Computed values

We ran r²SCAN on ordered Ba₀.₅Sr₀.₅Mg₅Ni₂ (No. 12) and found that its average distance from Ba to its 20 nearest neighbors is 3.751 Å and its average distance from Sr to its 20 nearest neighbors is 3.737 Å.